Simulation summary

harmonic transition-state theory on rev-vdW-DF2 predicts that the splitting of surface-bound Si$_{3}$H$_{8}$ into surface-bound SiH$_{3}$SiH$_{2}$SiH$_{2}$ and one hydrogen adatom on the Si termination of C54-TiSi$_{2}$(111) precovered with N(CH$_{3}$)$_{2}$ at an areal density of 3.7 nm⁻² (1.36 nm² cell) (remark: this method missed its lab check on clean surfaces' barriers; the surface itself rearranges; the layer rearranges into a higher form than its reference, and a lower one may exist; any barrier to entering the layer is left out) has a log10 of the reactive uptake coefficient at 300 °C, excluding site blocking by the layer of -9.4.